First-principles data

| crystal | case | functional | remark | result |
|---|---|---|---|---|
| Mo(110), with half a layer of O in threefold hollows (2×1) | reaction Hf(NMe2)4 → C8H23HfN4* + H* (by C-H scission, on the surface's metal atoms; Hf(NMe2)4 = tetrakis(dimethylamido)hafnium) at a full inhibitor layer of aniline (bound by aniline → C6H6N* + ½ H2; 3.9 per nm²), 1.82 nm² cell, gas at 10 Pa | transition-state theory on rev-vdW-DF2//r2SCAN+rVV10 | not checked against measurements; the inhibitors move aside, over an unknown barrier; with estimated vibrations | Arrhenius activation energy referenced to the adsorbed state at 250 °C 1.64 eV; log10 of the rate constant from the adsorbed state in s⁻¹ at 250 °C -8.0; log10 of the reactive uptake coefficient at 250 °C -21.8 |
| (101)-oriented α-cristobalite SiO2 with single ≡Si–OH groups at a surface concentration of 4.9 nm⁻² | reaction O-H* + Ru(tmm)(CO)3 → O-Ru(CO)3(tmm·H)* (Ru(tmm)(CO)3 = tricarbonyl(trimethylenemethane)ruthenium), 1.63 nm² cell, gas at 10 Pa | transition-state theory on r2SCAN+rVV10 | this method missed its lab check on sticking probabilities; the saddle may be that of another motion | Arrhenius activation energy referenced to the adsorbed state at 250 °C 1.04 eV; log₁₀ of the Arrhenius prefactor for the surface reaction starting from the adsorbed state, in s⁻¹, at 250 °C 11.6; log10 of the rate constant from the adsorbed state in s⁻¹ at 250 °C 1.5; log10 of the rate constant of the reverse reaction in s⁻¹ at 250 °C 1.7; log10 of the forward rate per site in s⁻¹ at 250 °C, ignoring the reverse reaction -6.4 |
| SiC (4H polytype, (0001) surface, one H bound to each top Si) | reaction Si-H* + Hf(OtBu)4 → Si-Hf(OtBu)3* + tBuOH (Hf(OtBu)4 = tetrakis(tert-butoxo)hafnium), 1.56 nm² cell, gas at 10 Pa | transition-state theory on optB88-vdW//r2SCAN+rVV10 | r2SCAN+rVV10 missed its lab check on sticking probabilities; from a constrained structure, not a true saddle; on the hexagonally stacked one of this polytype's two terraces; with estimated vibrations | Arrhenius activation energy referenced to the adsorbed state at 250 °C 2.16 eV; log10 of the rate constant from the adsorbed state in s⁻¹ at 250 °C -12.0; log10 of the reactive uptake coefficient at 250 °C -22.5 |
| amorphous Ta2O5 at 4.7 OH per nm² with surface O-MoOF3* formed via O-H* + MoOF4 → O-MoOF3* + HF | reaction MoOF3* + H2 → MoHOF2* + HF, 1.27 nm² cell, gas at 10 Pa | transition-state theory on ωB97M-V//r2SCAN+rVV10 | not checked against measurements; an unconfirmed saddle; one patch of a glass that a learned potential made; the precursor's own reaction is doubtful; the slab has a lower form; with estimated vibrations | Arrhenius activation energy referenced to the adsorbed state at 250 °C 1.35 eV; log10 of the rate constant from the adsorbed state in s⁻¹ at 250 °C -1.9; log10 of the reactive uptake coefficient at 250 °C -14.5 |
| AlN(0001) with a mixed 3:1 NH2:NH3 termination, one group on every top Al atom | reaction Mo(PhEt)2 → Mo(PhEt)* + PhEt (Mo(PhEt)2 = bis(ethylbenzene)molybdenum), 1.00 nm² cell, gas at 10 Pa | transition-state theory on rev-vdW-DF2//r2SCAN+rVV10 | this method missed its lab check on sticking probabilities; a higher saddle may lie on the way; a lower path may exist; an unconfirmed saddle; from a constrained structure, not a true saddle; the polar slab has an unscreened field | Arrhenius activation energy referenced to the adsorbed state at 250 °C 1.97 eV; log10 of the rate constant from the adsorbed state in s⁻¹ at 250 °C -4.7 |
| Si(100)-(2×1), with one OH and one H on each dimer, and every OH on the same side of the row | reaction Si-H* + MoCl5 → Si-Cl* + MoHCl4 at a full inhibitor layer of (dimethylamino)trimethylsilane (bound by SiMe3(NMe2) + H* → SiC3H9* + C2H7N; 3.4 per nm²), less one molecule per cell,, 1.18 nm² cell, gas at 10 Pa | transition-state theory on optB88-vdW//r2SCAN+rVV10 | not checked against measurements; an electron may have moved between the precursor and the surface; an unconfirmed saddle; with estimated vibrations | Arrhenius activation energy referenced to the adsorbed state at 400 °C 1.46 eV; log10 of the rate constant from the adsorbed state in s⁻¹ at 400 °C 1.4 |
| amorphous TiO2 with 4.1 OH per nm² after the reaction O-H* + MoCp2H2 → O-MoH(C5H5)2* + H2 | reaction MoH(C5H5)2* + H2 → MoH2(C5H5)2* + H* (with that H on an atom that held the fragment, and then MoC10H12 leaves to the gas), 1.46 nm² cell, gas at 10 Pa | transition-state theory on HSE06-D3(BJ)//r2SCAN+rVV10 | not checked against measurements; an approximate top, which may be no true saddle; one patch of a glass that a learned potential made; with estimated vibrations | Arrhenius activation energy referenced to the adsorbed state at 250 °C 0.66 eV; log10 of the rate constant from the adsorbed state in s⁻¹ at 250 °C 4.9; log10 of the rate constant of the reverse reaction in s⁻¹ at 250 °C 0.2; log10 of the reactive uptake coefficient at 250 °C -7.2 |
| bare amorphous HfO2 | reaction [C6H5N]H* + Ru(EtCp)2 → [C6H5N]Ru(EtCp)* + EtCpH (Ru(EtCp)2 = bis(ethylcyclopentadienyl)ruthenium) at a full inhibitor layer of aniline (bound by aniline → C6H6N* + H*; 1.7 per nm²), 1.19 nm² cell, gas at 10 Pa | transition-state theory on HSE06-D3(BJ)//r2SCAN+rVV10 | not checked against measurements; crowded by its periodic images; one patch of a glass that a learned potential made; with estimated vibrations | Arrhenius activation energy referenced to the adsorbed state at 250 °C 3.48 eV; log10 of the rate constant from the adsorbed state in s⁻¹ at 250 °C -19.7 |
| OH-terminated amorphous Al2O3 (7.2 OH nm⁻²) | reaction acetone → acetone* (bound by its C and its O, with one of the surface's OH pulled off it and onto the C in the product's settled form), 1.11 nm² cell, gas at 10 Pa | transition-state theory on rev-vdW-DF2//r2SCAN+rVV10 | this method missed its lab check on sticking probabilities; a lower path may exist; includes a surface proton's move; one patch of a glass that a learned potential made; the slab has a lower form | Arrhenius activation energy referenced to the adsorbed state at 250 °C 1.10 eV; log10 of the rate constant from the adsorbed state in s⁻¹ at 250 °C 1.4; log10 of the forward rate per site in s⁻¹ at 250 °C, ignoring the reverse reaction -3.3 |
| clean (10-10) surface of ruthenium | reaction MoF6 → MoF5* + F*, 0.92 nm² cell, gas at 10 Pa | transition-state theory on r2SCAN+rVV10 | this method missed its lab check on sticking probabilities; r2SCAN+rVV10's magnetism here may be an artefact | Arrhenius activation energy referenced to the adsorbed state at 250 °C 0.21 eV; log₁₀ of the Arrhenius prefactor for the surface reaction starting from the adsorbed state, in s⁻¹, at 250 °C 13.3; log10 of the rate constant from the adsorbed state in s⁻¹ at 250 °C 11.2; log10 of the rate constant of the reverse reaction in s⁻¹ at 250 °C 4.8; log10 of the reactive uptake coefficient at 250 °C 0.0 |
| bare TiN(100) | reaction [C8H17O3P]H* + MoO2Cl2 → [C8H17O3P]MoOCl2(OH)* at a full inhibitor layer of octylphosphonic acid (bound by OctPO3H2 → PC8H18O3* + ½ H2; 5.0 per nm²), less one molecule per cell,, 1.78 nm² cell, gas at 10 Pa | transition-state theory on r2SCAN+rVV10 | not checked against measurements; a higher saddle may lie on the way; from a constrained structure, not a true saddle; its electronic state is in doubt; the top may be a constrained point on the way into the layer; with estimated vibrations | Arrhenius activation energy referenced to the adsorbed state at 400 °C 0.57 eV; log₁₀ of the Arrhenius prefactor for the surface reaction starting from the adsorbed state, in s⁻¹, at 400 °C 12.0; log10 of the rate constant from the adsorbed state in s⁻¹ at 400 °C 7.7; log10 of the rate constant of the reverse reaction in s⁻¹ at 400 °C 0.9; log10 of the forward rate per site in s⁻¹ at 400 °C, ignoring the reverse reaction 0.6 |
| clean (111) surface of iridium | reaction Hf(NMe2)4 → C8H23HfN4* + H* (by C-H scission; Hf(NMe2)4 = tetrakis(dimethylamido)hafnium) at a full inhibitor layer of aniline (bound by aniline → aniline*; 1.3 per nm²), 1.59 nm² cell, gas at 10 Pa | transition-state theory on rev-vdW-DF2//r2SCAN+rVV10 | not checked against measurements; an unconfirmed saddle; with estimated vibrations | Arrhenius activation energy referenced to the adsorbed state at 250 °C 0.59 eV; log10 of the rate constant from the adsorbed state in s⁻¹ at 250 °C 2.0; log10 of the rate constant of the reverse reaction in s⁻¹ at 250 °C 5.1; log10 of the reactive uptake coefficient at 250 °C -7.8 |
| a-MoO3 surface (4.1 OH nm⁻²) representing the native oxide of molybdenum | reaction C2H3O2* + H2 → AcOH + H* at a full inhibitor layer of acetic acid (bound by AcOH + OH* → C2H3O2* + H2O; 4.1 per nm²), 1.46 nm² cell, gas at 10 Pa | transition-state theory on rev-vdW-DF2//r2SCAN+rVV10 | r2SCAN+rVV10 missed its lab check on layers' densities and losses; an upper limit; from a constrained structure, not a true saddle; one patch of a glass that a learned potential made; the reference surface relaxed to a lower form; with estimated vibrations | Arrhenius activation energy referenced to the adsorbed state at 250 °C 1.49 eV; log10 of the rate constant from the adsorbed state in s⁻¹ at 250 °C -2.7; log10 of the reactive uptake coefficient at 250 °C -15.6 |
| hydroxyl-covered hexagonal La2O3(0001) (OH coverage 10.0 nm⁻²) | reaction [C4H9S]* + Ru(tmm)(CO)3 → [C4H9S]Ru(tmm)(CO)2* + CO (Ru(tmm)(CO)3 = tricarbonyl(trimethylenemethane)ruthenium) at a full inhibitor layer of butanethiol (bound by BuSH + OH* → C4H9S* + H2O; 5.8 per nm²), less one molecule per cell,, 1.20 nm² cell, gas at 10 Pa | transition-state theory on optB88-vdW//r2SCAN+rVV10 | not checked against measurements; a higher saddle may lie on the way; a spectator ligand has slipped on or left its metal; an unconfirmed saddle; other bonds change too; the slab has a lower form; the surface has many forms, and lower ones may exist; with estimated vibrations | Arrhenius activation energy referenced to the adsorbed state at 250 °C 3.26 eV; log10 of the rate constant from the adsorbed state in s⁻¹ at 250 °C -19.1; log10 of the rate constant of the reverse reaction in s⁻¹ at 250 °C 5.3; log10 of the reactive uptake coefficient at 250 °C -29.5 |
| bare Co(0001) | reaction RuCpEt(CO)2 → C9H9O2Ru* + H* (by C-H scission; RuCpEt(CO)2 = dicarbonyl(cyclopentadienyl)(ethyl)ruthenium), 0.84 nm² cell, gas at 10 Pa | transition-state theory on rev-vdW-DF2//r2SCAN+rVV10 | this method missed its lab check on sticking probabilities; with estimated vibrations | Arrhenius activation energy referenced to the adsorbed state at 250 °C 0.14 eV; log10 of the rate constant from the adsorbed state in s⁻¹ at 250 °C 12.1; log10 of the rate constant of the reverse reaction in s⁻¹ at 250 °C 10.7; log10 of the reactive uptake coefficient at 250 °C 0.0 |
| (0001) facet of wurtzite-type ZnO bearing 5.6 bridging hydroxyl (OH) groups per square nanometer | reaction MoCl5 → MoCl3* + Cl* + Cl* (in which further bonds part too), 1.08 nm² cell, gas at 10 Pa | transition-state theory on rev-vdW-DF2//r2SCAN+rVV10 | this method missed its lab check on sticking probabilities; a lower path may exist; includes a rearrangement of the surface; other bonds change too; the polar slab has an unscreened field | Arrhenius activation energy referenced to the adsorbed state at 250 °C 0.58 eV; log10 of the rate constant from the adsorbed state in s⁻¹ at 250 °C 7.6 |
| bare TaN(100) (cubic, distorted) | reaction Hf(NMe2)4 → C8H23HfN4* + H* (by C-H scission, on the surface's metal atoms; Hf(NMe2)4 = tetrakis(dimethylamido)hafnium) at a full inhibitor layer of aniline (bound by aniline → C6H6N* + ½ H2; 3.9 per nm²), less one molecule per cell,, 1.54 nm² cell, gas at 10 Pa | transition-state theory on optB88-vdW//r2SCAN+rVV10 | not checked against measurements; from a constrained structure, not a true saddle; its electronic state is in doubt; the ideal slab's distortion is peculiar to this cell; with estimated vibrations | Arrhenius activation energy referenced to the adsorbed state at 250 °C 1.17 eV; log10 of the rate constant from the adsorbed state in s⁻¹ at 250 °C -4.7; log10 of the rate constant of the reverse reaction in s⁻¹ at 250 °C -7.0; log10 of the reactive uptake coefficient at 250 °C -12.8 |
| clean (111) surface of copper | reaction SiH3(NSi2H6) → SiH2(NSi2H6)* + H* at a full inhibitor layer of aniline (bound by aniline → C6H6N* + ½ H2; 5.4 per nm²), less one molecule per cell,, 1.48 nm² cell, gas at 10 Pa | transition-state theory on rev-vdW-DF2//r2SCAN+rVV10 | not checked against measurements; an unconfirmed saddle; the top may be a constrained point on the way into the layer; with estimated vibrations | Arrhenius activation energy referenced to the adsorbed state at 250 °C 0.59 eV; log10 of the rate constant from the adsorbed state in s⁻¹ at 250 °C 4.3; log10 of the rate constant of the reverse reaction in s⁻¹ at 250 °C 9.2; log10 of the reactive uptake coefficient at 250 °C -9.8 |
| W(110)-(2×1)-O (0.5 ML, threefold hollow sites) | reaction Hf(NMe2)4 → C8H23HfN4* + H* (by C-H scission, on the surface's metal atoms; Hf(NMe2)4 = tetrakis(dimethylamido)hafnium) at a full inhibitor layer of butanethiol (bound by BuSH → C4H9S* + ½ H2; 5.3 per nm²), 1.70 nm² cell, gas at 10 Pa | transition-state theory on r2SCAN+rVV10 | not checked against measurements; from a constrained structure, not a true saddle; with estimated vibrations | Arrhenius activation energy referenced to the adsorbed state at 250 °C 3.84 eV; log₁₀ of the Arrhenius prefactor for the surface reaction starting from the adsorbed state, in s⁻¹, at 250 °C 8.1; log10 of the rate constant from the adsorbed state in s⁻¹ at 250 °C -28.8; log10 of the reactive uptake coefficient at 250 °C -42.8 |
| amorphous Si3N4, surface groups: 4.3 NH2/nm² + 4.3 NH/nm² | reaction N-H* + Ru(EtCp)2 → N-Ru(EtCp)* + EtCpH (Ru(EtCp)2 = bis(ethylcyclopentadienyl)ruthenium) at a full inhibitor layer of pinacolborane (bound by HBpin + H* → BC6H12O2* + H2; 1.7 per nm²), less one molecule per cell,, 1.16 nm² cell, gas at 10 Pa | transition-state theory on optB88-vdW//r2SCAN+rVV10 | not checked against measurements; its edge-sharing tetrahedra may be unusually reactive; one patch of a glass that a learned potential made; the slab has a lower form; with estimated vibrations | Arrhenius activation energy referenced to the adsorbed state at 250 °C 2.20 eV; log10 of the rate constant from the adsorbed state in s⁻¹ at 250 °C -8.3; log10 of the rate constant of the reverse reaction in s⁻¹ at 250 °C 10.6; activation energy from the local Arrhenius slope for gaseous product desorption at 250 °C 1.15 eV; common logarithm of k_des in s⁻¹ for the volatile product at 250 °C 7.4; log10 of the reactive uptake coefficient at 250 °C -16.5 |
| OH-covered wurtzite CoO(0001) (5.7 bridging OH/nm²) as a model for the native oxide on Co | reaction O-H* + HfCl4 → O-HfCl3* + HCl at a full inhibitor layer of butylphosphonic acid (bound by BuPO3H2 → PC4H10O3* + H*; 2.8 per nm²), less one molecule per cell,, 1.40 nm² cell, gas at 10 Pa | transition-state theory on optB88-vdW//r2SCAN+rVV10 | not checked against measurements; from a constrained structure, not a true saddle; this method nearly closes the oxide's gap; with estimated vibrations | Arrhenius activation energy referenced to the adsorbed state at 250 °C 1.44 eV; log10 of the rate constant from the adsorbed state in s⁻¹ at 250 °C -0.8; log10 of the reactive uptake coefficient at 250 °C 0.0 |
| amorphous RuO2 film on Ru(0001) bearing 3.8 OH/nm² (model of the native oxide on Ru) | reaction [C6H6N]* + MoCl5 → Cl* + [C6H6N]MoCl4 at a full inhibitor layer of aniline (bound by aniline + OH* → C6H6N* + H2O; 3.8 per nm²), 1.57 nm² cell, gas at 10 Pa | transition-state theory on optB88-vdW//r2SCAN+rVV10 | not checked against measurements; a structure isn't fully relaxed; from a constrained structure, not a true saddle; its electronic state is in doubt; one patch of a glass that a learned potential made; the adsorbed precursor is ionized, so this holds only at about one per cell; with estimated vibrations | Arrhenius activation energy referenced to the adsorbed state at 400 °C 1.14 eV; log10 of the rate constant from the adsorbed state in s⁻¹ at 400 °C 2.5 |
| Si0.5Ge0.5(100), with OH on each dimer's Si and H on its Ge, on alternate sides of the row | reaction O-H* + MoOCl4 → O-MoOCl3* + HCl, 1.22 nm² cell, gas at 10 Pa | transition-state theory on optB88-vdW//r2SCAN+rVV10 | r2SCAN+rVV10 missed its lab check on sticking probabilities; an electron probably moves on adsorption; one random arrangement of the alloy | Arrhenius activation energy referenced to the adsorbed state at 250 °C 0.73 eV; log10 of the rate constant from the adsorbed state in s⁻¹ at 250 °C 4.9 |
| amorphous WO3 slab with a surface OH density of 4.1 per nm², modeling the native oxide on tungsten | reaction C2H5O* + H2 → EtOH + H* at a full inhibitor layer of ethanol (bound by EtOH + OH* → C2H5O* + H2O; 3.4 per nm²), 1.46 nm² cell, gas at 10 Pa | transition-state theory on r2SCAN+rVV10 | this method missed its lab check on layers' densities and losses; one patch of a glass that a learned potential made | Arrhenius activation energy referenced to the adsorbed state at 250 °C 1.98 eV; log₁₀ of the Arrhenius prefactor for the surface reaction starting from the adsorbed state, in s⁻¹, at 250 °C 10.3; log10 of the rate constant from the adsorbed state in s⁻¹ at 250 °C -8.8; log10 of the rate constant of the reverse reaction in s⁻¹ at 250 °C 6.1; log10 of the reactive uptake coefficient at 250 °C -21.4 |